Simulation summary

| formula | case | functional | remark | result |
|---|---|---|---|---|
| elementary step CCHCC* + * → CHC* + C2* on Ru(10-15) | - | r2SCAN+rVV10//rev-vdW-DF2 | the same calculation in rev-vdW-DF2 missed its lab check | intrinsic activation energy of the surface step, from the adsorbed reactant 0.62 eV |
| glassy InGaZnO<sub>4</sub> | O atom (bonded to 1 In, 1 Ga and 2 Zn at 1.85 to 2.23 Å), defect-free, quenched sample 4 | HSE06 on r2SCAN geometries | such values missed their lab check; a learned potential made the glass | ¹⁷O C_Q 2.35 MHz |
| a-SiO<sub>2</sub> (4.1 OH/nm²) | band of the umbrella of CH3 bonded to C (mixed with the wag of CH2 bonded to C and N; 4 modes per cell) at the reacting site before the step O-H* + O-Hf(NEtMe)3* → (O)2Hf(NEtMe)2* + HNEtMe (earlier: Hf(NEtMe)4 binds at O-H and loses NEtMe as HNEtMe), 1.5 nm² cell | rev-vdW-DF2 | such values missed their lab check in r2SCAN+rVV10; one small patch, and a learned potential made the glass | mean harmonic wavenumber weighted by IR intensity 1358 cm^-1 |
| monoclinic HfO<sub>2</sub> | As<sub>O</sub> center, charge +2, spin 1/2, on the O site with 3 Hf at a mean 2.08 Å, about C1 symmetry, nucleus: O with 4 Hf at 2.13 to 2.28 Å, 2.79 Å from the atom with the most spin | r2SCAN on HSE06 geometries | this charge is never the stable one | quadrupolar coupling constant χ of oxygen-17 0.63 MHz; atomic spin population (Voronoi partitioning) 0.047 electrons |
| non-crystalline Si<sub>3</sub>N<sub>4</sub> with 4.3 surface NH<sub>2</sub> and 4.3 surface NH per square nanometer | reaction N-H* + SiH3(nBu) → N-SiH2(nBu)* + H2 (SiH3(nBu) = butylsilane), 1.16 nm² cell | r2SCAN+rVV10 | one patch of a glass that a learned potential made; the slab has a lower form | H-H separation at the saddle point (bond formed in the reaction) 1.17 Å; Si–N separation at the saddle point for the bond that forms 1.85 Å; N–H separation at the saddle point for the bond that breaks 1.21 Å; Si–H separation at the saddle point for the bond that breaks 1.87 Å; TS imaginary frequency (lower bound) 1264 cm^-1; ΔZPE‡ relative to the separated reactants -0.08 eV |
| elementary step NH<sub>2</sub>NH* + * → NH<sub>2</sub>* + NH* on Mo(111) | - | harmonic transition-state theory on RPBE//rev-vdW-DF2 | - | log10 of the forward rate constant in s⁻¹ at 200 °C 10.5; log10 of the forward rate constant in s⁻¹ at 300 °C 11.0; log10 of the forward rate constant in s⁻¹ at 400 °C 11.4; log10(k<sub>rev</sub>/s⁻¹) at 300 °C, per site at unit coverages -6.0 |